Computed values

crystal; space group; method; theoretical band gap [eV]
S2SeSn3; C2/c; DFT (LDA); 0.00